Computed values

formula & space group & case & functional & remark & surface energy [J/m²] \\
\hline
trigonal Li$_3$Nb$_6$O$_{11}$(0001) slab & P-3m1 & - & DFT-r2SCAN & - & 0.38 \\
monoclinic ZnTi$_5$N$_6$(131) slab & C2/m & - & DFT-r2SCAN & - & 1.34 \\
Ho2O2(SO4) & C2/c & (20-1) surface & DFT-r2SCAN & - & 0.83 \\
Heusler Rh$_2$NiSn(111) slab & - & - & DFT-r2SCAN & - & 1.80 \\
cubic V$_3$Zn(100) slab & Pm-3n & - & DFT-r2SCAN & - & 2.32 \\
cubic Tm$_4$NiAl(110) slab & F-43m & nonmagnetic calculation & DFT-r2SCAN & - & 1.34 \\
tetragonal SrBi$_2$Nb$_2$O$_9$(101) slab & - & - & DFT-r2SCAN & perhaps lowered by a distortion & 0.91 \\
orthorhombic NbW$_3$Mo$_2$(100) slab & Imma & - & DFT-r2SCAN & - & 3.20 \\
Ca2Pt7HgP3 & I-4m2 & (116) surface & DFT-r2SCAN & - & 1.03 \\
cubic K$_2$NaInF$_6$(110) slab & Fm-3m & - & DFT-r2SCAN & perhaps lowered by a distortion & 0.44 \\
tetragonal Cu$_6$ZnFe$_2$Ge$_3$S$_{12}$(103) slab & I-4 & - & DFT-r2SCAN & - & 0.57 \\
Ca3Ag4Al7 & C2/m & (112) surface & DFT-r2SCAN & - & 0.92 \\
rhombohedral Sc$_2$RuZn$_3$(21-31) slab & R-3m & - & DFT-r2SCAN & - & 1.57 \\
AuPb3 & I-42m & (001) surface & r2SCAN+rVV10 & - & 0.54 \\
trigonal Ge$_2$Sb$_2$Se$_5$(0001) slab & P-3m1 & - & DFT-r2SCAN & - & 0.04 \\
Rb5Sb2P2 & C2/m & (20-1) surface & DFT-r2SCAN & perhaps lowered by a distortion & 0.21 \\
Zr3SnO8 & P-43m & (110) surface & DFT-PBEsol & - & 1.87 \\
monoclinic Rb$_2$Sb$_4$S$_7$(001) slab & P2$_1$/c & - & DFT-r2SCAN & may be polar & 0.25 \\
monoclinic AgNiF$_5$(001) slab & C2/c & - & r2SCAN+U & - & 0.42 \\
orthorhombic Fe$_3$Pb(012) slab & Pmmn & - & DFT-r2SCAN & - & 0.90 \\
monoclinic Ca$_4$Rh$_3$(11-2) slab & C2/c & - & DFT-r2SCAN & - & 0.91 \\
orthorhombic Hf$_5$Rh$_2$In$_4$(120) slab & Pbam & - & DFT-r2SCAN & - & 1.65 \\
ε-Co$_3$N(10-11) slab & - & - & DFT-r2SCAN & - & 1.77 \\
orthorhombic Ca$_3$PbSe$_4$(001) slab & Pmmm & - & r2SCAN+rVV10 & - & 0.63 \\